Calculated properties

When MnB2O4 (space group I-4) (double counting: following, kelvin: 600) is calculated with PBEsol+DMFT at 600 K, paramagnetic, the gap of the paramagnet by DMFT is 6.7 eV, the paramagnet's largest lasting local moment along one axis by DMFT is 4.9 μB and the largest instantaneous local moment along one axis by DMFT is 4.88 μB.